Computed values

compound, space group, functional, calculated electronic band gap [eV]
CaY₂CF₄, R-3m, hybrid DFT (HSE06), 2.24
Sr₈(CN₂)Te₇, R-3m, r2SCAN+rVV10, 2.17
Pb2LuNbO6, R3, hybrid DFT (HSE06), 4.04
scandium oxyiodide, C2/m, HSE06+D3, 3.07